{"formula": "BiCaF7", "sg": "No. 15", "case": "ion: Li, by: interstitial", "xc": "the learned potential PET-MAD (on structures that it relaxed and DFT didn't)", "Li interstitial migration barrier (MLIP) [eV]": 0.11, "energy barrier for interstitial lithium migration in three dimensions from a machine-learned interatomic potential [eV]": 1.50}